Simulation summary

Calculations on Au at the Co position in B2 CoFe (substitution level 1/16) with PBEsol yield a substitution energy of 1.31 eV.
Calculations on As at the Te position in rhombohedral ScTlTe₂ (R3̄m, no. 166) (substitution level 1/14) with PBEsol yield a substitution energy of 0.77 eV.